Simulation summary

- BeTe<sub>4</sub>Zn<sub>3</sub>(110) surface (I-42m): r²SCAN+rVV10 γ<sub>surf</sub> 0.5 J/m²
- CaGe(010) surface (Cmcm): r²SCAN+rVV10 γ<sub>surf</sub> 0.7 J/m²
- Cu2ZnSnS4 (I-4), (110) surface: r²SCAN+rVV10 γ<sub>surf</sub> 1.0 J/m²
- C<sub>2</sub>Nb<sub>3</sub>Sn<sub>2</sub>Ti(01-11) surface (P3m1): DFT-r2SCAN γ<sub>surf</sub> 1.7 J/m²